* AlMe3 adsorbed on bare Si0.5Ge0.5(100), with buckled dimers (p(2×2)), coverage 0.82 per nm², reacted: split into AlC2H6 (on Ge and Si) and CH3 (on Si), 1 Al-C bond opened: ωB97M-V//r²SCAN+rVV10 (remark: the same calculation in r2SCAN+rVV10 missed its lab check; one random arrangement of the alloy) reactive adsorption energy (against half a free Al2Me6 molecule) -1.98 eV
* AlCl3 adsorbed on bare Ta(110), coverage 0.81 per nm², reacted: split into Al (on Ta) and 3 × Cl (on Ta), 3 Al-Cl bonds opened: vdW-DF2 (remark: the same calculation in r2SCAN+rVV10 missed its lab check) reactive adsorption energy (against half a free Al2Cl6 molecule) -2.63 eV
* AlMe3 adsorbed on fluorinated rutile SnO2(110), with 4.7 terminal F and 4.7 bridging F per nm², coverage 0.78 per nm², reacted: its Al on 2 F, rearranged, and in the adsorbate 1 Al-C bond opened and 1 C-C bond formed: RPBE-D3//r²SCAN+rVV10 (remark: not checked against measurements; electrons probably enter the slab's conduction band, so it's sensitive to the cell and method; depends on the slab's thickness) reactive adsorption energy (against half a free Al2Me6 molecule) -3.64 eV